C1 In1 Zr2 (space group P6_3/mmc) (under -3% of biaxial strain in the (0001) plane (on the ordered crystal's own axes)) was studied in WC, where its D(E) averaged from about 0.4 eV below to about 0.4 eV above E_F equals 0.398 states/eV per atom.
Ag_Mn in manganese aluminate spinel (space group Fd-3m) (1 in 8) was studied in r2SCAN+rVV10 (remark: doubtful: the moment doesn't fit the electron count, so bands are partly filled on this k-mesh), where its net magnetic moment of the simulation cell (spin only) equals 5.2 μ_B and its highest spin moment of any atom equals 3.899 μ_B.
Within r2SCAN, the Cd2 Mg1 Te5 Zn2 (010) surface (space group Imm2) (4.5 Å film) is found to have an EA of 3.13 eV.
Within RPBE, the Ca2 F6 Pb1 (10-10) surface (space group P-3m1) (7.0 Å film) is found to have an E_vac − E_VBM of 6.57 eV.
the Cu2 Ga1 In1 O4 (11-20) surface (space group P-3m1) (4.7 Å film) was studied in PBEsol, where its surface energy σ equals 0.95 J m-2.
Within PBE, neutral V_Ag (site 3 of 3) in Ag2 Mg1 (space group C2/m) (36-atom cell) is found to have a D(E) averaged from about 0.4 eV below to about 0.4 eV above E_F of 0.321 states/eV per atom.
Within SevenNet-0 (machine-learned potential), Al2 Co1 Cu1 (space group P4/mmm) is found to have a volume of 12.6 Å3/atom.
Within r2SCAN+rVV10, the Co1 Ni1 Si2 (110) surface (space group Pmm2) (6.5 Å film) is found to have a D(E) averaged from about 0.2 eV below to about 0.2 eV above E_F of 0.486 states/eV per atom, a DOS spin polarization near E_F of -14.03 % and a highest spin moment of any atom of 0.758 μ_B.
Mo2 Nb1 Se8 W1 (space group Pmm2) was studied in LDA, where its theoretical E_g equals 0.00 eV.
the Al1 C1 Sc1 Te1 (11-20) surface (space group R3m) (11.4 Å film) was studied in PBEsol, where its mean nearest-neighbour distance equals 2.125 angstrom, its distance between the top and bottom atomic planes of the slab equals 10.79 angstrom and its shortest interatomic distance equals 1.847 angstrom.
Within PBEsol, As4 Ga1 In4 P1 (space group R3m) is found to have a Voigt–Reuss–Hill shear modulus of 28.45 GPa, an aggregate Young's modulus Y (VRH) of 73.60 GPa, an elastic modulus C11 of 101.5 GPa, an elastic modulus C12 of 41.60 GPa, an elastic modulus C13 of 33.60 GPa and an elastic modulus C33 of 114.8 GPa.
Mo1 S2 Se2 Ta1 (space group R3m) was studied in optB88-vdW, where its D(E) averaged from about 0.4 eV below to about 0.4 eV above E_F equals 0.349 states/eV per atom.
2H-WS2 (space group P63/mmc) was studied in r2SCAN, where its CBM effective mass equals 0.53 mₑ.
A two-dimensional crystal of ordered Mg0.5Cd0.5Cl2 (space group P2/c) (1 layer) was studied in PBE0@PBE, where its theoretical E_g equals 6.50 eV.
Within PBE, Al1 Ca1 In1 O4 (space group R3m) (remark: doubtful: it includes the strain energy of another functional's geometry) is found to have an enthalpy of formation of -2.31 eV atom⁻¹.
ordered Sn0.5Si0.5O2 (space group Cmmm) was studied in PBEsol, where its volume equals 9.9 Å3/atom.